Calculated properties

1. amorphous Si3N4 with 4.3 NH2 and 4.3 NH per 100 Å² of surface, reaction Ru(tmm)(CO)3 → Ru(tmm)(CO)2* + CO (Ru(tmm)(CO)3 = tricarbonyl(trimethylenemethane)ruthenium) at a full inhibitor layer of butanoic acid (bound by nPrCOOH + NH2* → C4H7O2* + NH3; 4.3 per nm²), 1.16 nm² surface unit cell, gas-phase pressure of 10 Pa: transition-state theory on ωB97M-V//r2SCAN+rVV10 (remark: not checked against measurements; from a constrained structure, not a true saddle; its edge-sharing tetrahedra may be unusually reactive; one patch of a glass that a learned potential made; the final products' energy is unknown; the slab has a lower form; with estimated vibrations) common logarithm of the net per-site reaction rate in s⁻¹ at 150 °C, competition from other reactions ignored -32.0, common logarithm of the net per-site reaction rate in s⁻¹ at 250 °C, competition from other reactions ignored -25.9, common logarithm of the net per-site reaction rate in s⁻¹ at 350 °C, competition from other reactions ignored -21.8
2. amorphous SiO2 with 4.1 OH per nm², reaction [C5H13O2Si]* + Mo(CO)6 → [C5H13O2Si]Mo(CO)5* + CO at a full inhibitor layer of trimethoxy(propyl)silane (bound by Si(nPr)(OMe)3 + H* → SiC5H13O2* + CH4O; 2.8 per nm²), less one molecule per cell,, 1.45 nm² cell, gas at 10 Pa: transition-state theory on optB88-vdW//r2SCAN+rVV10 (remark: not checked against measurements; one patch of a glass that a learned potential made; the slab has a lower form; with estimated vibrations) common logarithm of the net per-site reaction rate in s⁻¹ at 150 °C, competition from other reactions ignored -9.7, common logarithm of the net per-site reaction rate in s⁻¹ at 250 °C, competition from other reactions ignored -8.0, common logarithm of the net per-site reaction rate in s⁻¹ at 350 °C, competition from other reactions ignored -6.9
3. bare Ru(0001), reaction Ru(EtCp)2 → C14H17Ru* + H* (by C-H scission; Ru(EtCp)2 = bis(ethylcyclopentadienyl)ruthenium) at a full inhibitor layer of acetic acid (bound by AcOH → C2H3O2* + ½ H2; 7.6 per nm²), less one molecule per cell,, 1.57 nm² cell, gas at 10 Pa: transition-state theory on rev-vdW-DF2//r2SCAN+rVV10 (remark: not checked against measurements; assumes that the H is carried off; with estimated vibrations) common logarithm of the net per-site reaction rate in s⁻¹ at 150 °C, competition from other reactions ignored -7.7, common logarithm of the net per-site reaction rate in s⁻¹ at 250 °C, competition from other reactions ignored -6.5, common logarithm of the net per-site reaction rate in s⁻¹ at 350 °C, competition from other reactions ignored -5.7